formula; space group; case; functional; lowest optical phonon frequency at Γ (imaginary shown as negative) [cm⁻¹]
Mo4AlSe8; No. 216; -; PET-OMat-S (machine-learned potential); 87.38
Hg4SeTe3; No. 215; -; Stillinger-Weber (force field); 53.43
ScInN2; R-3m; -; r2SCAN meta-GGA; 137.8
4H-germanium; No. 194; -; GFN1-xTB (tight binding); 41.62
Sc3AlN4; No. 12; +6.75% shear strain between [100] and [010]; DFT (PBE); 150.7
Pt2Ni2SiGe3; Pm; -; MACE-MPA-0 (machine-learned potential); 69.15
TaSiC2; P-4m2; -; DFT (PBE); 193.3
BaSrPt2O6; No. 187; -; MACE-MPA-0+D3(BJ) (machine-learned potential); -65.96
Hf3Ti5N8; No. 99; -; SevenNet-l3i5 (machine-learned potential); 106.9
GaAl2Sb3; No. 156; -1.2% uniaxial strain along [0001]; DFT (PBE); 40.94
BaHfO2S; No. 123; -; MACE-MPA-0 (machine-learned potential); -117.1
NiMoP2; No. 194; -; r2SCAN meta-GGA; 119.7
WHf3O8; Cmmm; -; PET-OMat-S (machine-learned potential); -318.7
ilmenite-type zinc tin trioxide; No. 148; +3% biaxial strain in the (0001) plane; PET-OMat-S (machine-learned potential); 93.27
CeOSe; F-43m; -; r2SCAN+D3(BJ); 77.26
CuPt-ordered In2PAs; No. 160; -; DFT (PBEsol); 46.21